First-principles data

Crystal & Space group & System & Method & Remark & Surface energy [J/m2] \\
\hline
AuSbSnTe3 (010) surface & P2_1/m & 8.6 Å film & vdW-DF2 & doubtful: it includes the strain energy of another functional's geometry & 0.14 \\